First-principles data

ZnCN2 (zinc carbodiimide) in I-42d, tetragonal, at 6 gigapascals
functional: HSE06
minimum optical phonon frequency ω_min at the Γ point (imaginary modes negative): 50.14 cm-1

Al3As6PSb4 in R3m, rhombohedral
functional: rev-vdW-DF2
density of states within about 0.4 eV of the Fermi energy: 0.194 states/eV per atom

Si3Sn in P-3m1, trigonal, uniaxially strained by +4.5% along [0001]
functional: r2SCAN
computed band-gap energy: 0.00 eV

BaBeCaN2 in Cmcm, orthorhombic
functional: AM05
highest Γ-point phonon frequency of the simulation cell: 1206 cm-1

AlCa6O2Pb in Fm-3m, cubic
functional: LDA
remark: doubtful: it includes the strain energy of another functional's geometry
alloy formation enthalpy from the Pm-3m parent compounds Ca3AlO and Ca3PbO: 10.95 meV per atom

NiCu2Al3 in Cmmm
functional: LDA
density of states within about 0.2 eV of the Fermi energy: 0.207 states/eV per atom

KSe2Tl in I4/mcm, tetragonal
functional: MS-B86bl
V/N: 32.0 A^3/atom

NaTaSe2 in P-6m2
functional: LDA
V/N: 19.3 A^3/atom

AgPd5Si in P4/mmm, tetragonal
functional: r2SCAN
unit-cell edge length a: 3.948 angstrom
unit-cell parameter c: 6.916 angstrom
density: 10.29 g/cm3
average nearest-neighbour interatomic distance: 2.528 angstrom

NbP2 (niobium diphosphide) in C2/m, monoclinic, uniaxially strained by +1.2% along [010]
functional: PBEsol
remark: without LO-TO splitting
highest optical phonon frequency at Γ: 439 cm-1

Al3BiInP3 in P3m1, trigonal
functional: GFN1-xTB (tight binding)
minimum optical phonon frequency ω_min at the Γ point (imaginary modes negative): 23.25 cm-1

CaPtSiSn2 in I4mm, tetragonal
functional: HSE06
computed band-gap energy: 0.00 eV